compound & symmetry & functional & remark & result \\
\hline
orthorhombic FeIn$_2$VO$_6$ & Pca2$_1$ & r²SCAN+U & - & largest atomic moment 3.84 μB; magnetisation 0.20 T; lead of parallel spins over the best other order -92 meV per magnetic atom \\
tetragonal Nb$_2$OTe$_2$ & I4/mmm & r²SCAN+rVV10 & - & largest atomic moment 0.37 μB; magnetisation 0.00 T; size of the spin polarisation at Fermi level 0.00 %; lead of parallel spins over the best other order -9 meV per magnetic atom \\
VCo3 & Pm-3m & r2SCAN & - & largest atomic moment 1.13 μB; magnetisation 0.50 T; size of the spin polarisation at Fermi level 93 % \\
triclinic Ni$_2$MoO$_6$ & P-1 & r²SCAN+U & the magnetic order is undecided & largest atomic moment 1.64 μB; magnetisation 0.44 T; size of the spin polarisation at Fermi level 100 %; lead of parallel spins over the best other order 1 meV per magnetic atom \\
hexagonal ThN & P6$_3$/mmc & r2SCAN & - & largest atomic moment 0.13 μB; magnetisation 0.00 T; size of the spin polarisation at Fermi level 0.00 %; lead of parallel spins over the best other order -29 meV per magnetic atom \\
orthorhombic Fe$_3$GaO$_4$F$_4$ & Pmc2$_1$ & r²SCAN+U & - & largest atomic moment 3.92 μB; magnetisation 0.00 T; lead of parallel spins over the best other order -146 meV per magnetic atom \\
CaZr5C3 & P21/m & r2SCAN & the magnetic order is undecided & largest atomic moment 0.11 μB; magnetisation 0.00 T; size of the spin polarisation at Fermi level 2 % \\
triclinic Zr$_2$AlSb$_2$ & P1 & r²SCAN+rVV10 & the magnetic order is undecided & largest atomic moment 0.08 μB; magnetisation 0.00 T; size of the spin polarisation at Fermi level 2 % \\